Calculated properties

Calculations on V_O + N near the interface of a-HfO$_2$ on a-SiO$_2$ (2.0 Å into the amorphous HfO2 from interface 1) with HSE06 (remark: one site in one model; this method missed its lab check) yield a defect level (+2/-1) above E$_V$ of a-HfO$_2$ of 1.51 eV.